With DFT-r2SCAN, we obtain for Co$_{7}$Ge (space group Pmm2) a B$_{0}$ of 206 GPa.